DFT results

When diffusion of Cl along the Σ3 (112) symmetric tilt grain boundary with a [1-10] tilt axis in bcc W is calculated with RPBE (remark: the same calculation in r2SCAN missed its lab check; metastable, as the host can rebuild around the defect), the energy of the Cl interstitial/interstitialcy relative to the lowest-energy Cl configuration there is 2.01 eV.